Computed values

m-hafnia, Ir<sub>Hf</sub> center, total spin moment of 0 μB in the -1 charge state and 1 μB in the -2 charge state | HSE06 (remark: one charge is never the lowest (negative U)) | generalised configuration coordinate offset ΔQ between the -1 and -2 charge states 15.14 amu^½ Å | largest shift in atomic position between the relaxed -1 and -2 charge states 1.01 Å
α-quartz silica, Hf<sub>Si</sub>–H<sub>i</sub> center, total spin moment of 0 μB in the +1 charge state and 1 μB in the 0 charge state | HSE06 (remark: one charge is never the lowest (negative U)) | generalised configuration coordinate offset ΔQ between the +1 and 0 charge states 4.64 amu^½ Å | largest shift in atomic position between the relaxed +1 and 0 charge states 0.33 Å
diamond cubic silicon in Fd-3m, Y<sub>Si</sub> center, total spin moment of 0 μB in the +1 charge state and 1 μB in the 0 charge state | r2SCAN | generalised configuration coordinate offset ΔQ between the +1 and 0 charge states 4.69 amu^½ Å | largest shift in atomic position between the relaxed +1 and 0 charge states 0.39 Å
β-Si3N4 in P63/m, As on Si's site, net spin 0 μB at charge -1 and 1 μB at charge -2 | HSE06 (remark: it has rearranged away from the named sites; one charge is never the lowest (negative U)) | generalised configuration coordinate offset ΔQ between the -1 and -2 charge states 3.27 amu^½ Å | largest shift in atomic position between the relaxed -1 and -2 charge states 0.34 Å
4H-silicon carbide, Cl<sub>C</sub> center, C(h) site, total magnetization 0 μ_B (q = +1) and 1 μ_B (q = 0) | HSE06 (remark: the spin is unsure) | generalised configuration coordinate offset ΔQ between the +1 and 0 charge states 1.48 amu^½ Å | largest shift in atomic position between the relaxed +1 and 0 charge states 0.26 Å
wurtzite gallium nitride, Re<sub>Ga</sub> center, total spin moment of 0 μB in the +4 charge state and 1 μB in the +3 charge state | HSE06 (remark: an unsure charge correction) | generalised configuration coordinate offset ΔQ between the +4 and +3 charge states 1.42 amu^½ Å | largest shift in atomic position between the relaxed +4 and +3 charge states 0.07 Å